Calculated properties

With r2SCAN, we obtain for half-Heusler TiRhSb a net magnetization of 0.00 μ_B/atom.
With r2SCAN, we obtain for KTaSiO$_5$ [P-1] (treated as non-magnetic) a crystal density of 5.43 g/cm^3 and a cohesive energy of 6.40 eV per atom.
With HSEsol, we obtain for Ag$_{16}$PbCd$_8$Si$_7$Se$_{24}$S$_8$ [Cm] a net magnetization of 0.00 μ_B/atom.
With r2SCAN, we obtain for Na$_2$GaAlO$_4$ [P2/m] a K$_0$ of 143 GPa.
Calculations on CaAl4SiN6 [P21] with r2SCAN yield a heat of formation of -1.49 eV per atom.
Calculations on double perovskite Sr$_2$InSbO$_6$ with r2SCAN yield a net magnetization of 0.00 μ_B/atom.
Calculations on the (10-10) GeSi$_3$C$_4$ surface [P6$_3$mc] with r2SCAN+rVV10 yield a surface energy of 2.61 J m-2.
With r2SCAN, we obtain for Li$_8$TaO$_6$ [P-1] a G of 65 GPa and a modulus of elasticity of 162 GPa.